Computed values

| Compound | Case | Theory | Remark | Nearest-neighbor distance from the molecule's C to inhibitor H [Å] | Precursor Ru height above the top non-hydrogen atom of the undisturbed layer [Å] | q$_{Bader}$ of the adsorbed molecule [e] |
|---|---|---|---|---|---|---|
| clean ruthenium (0001) surface | bis(cyclopentadienyl)ruthenium adsorbed on a full inhibitor layer of butylphosphonic acid (bound by BuPO3H2 → PC4H10O3* + ½ H2; 5.7 per nm²), less one molecule per cell,, 1.57 nm² cell | r²SCAN+rVV10 | the reference layer relaxed to a lower form | 2.62 | 2.0 | 0.02 |
| a-SiO$_2$ with a surface OH coverage of 4.1 per nm² | bis(ethylcyclopentadienyl)ruthenium adsorbed on a full inhibitor layer of butyltrihydroxysilane (bound by Si(nBu)(OH)3 + H* → SiC4H11O2* + H2O; 2.8 per nm²), less one molecule per cell,, 1.45 nm² cell | r²SCAN+rVV10 | one patch of a glass that a learned potential made; the slab has a lower form | 2.12 | -1.2 | 0.04 |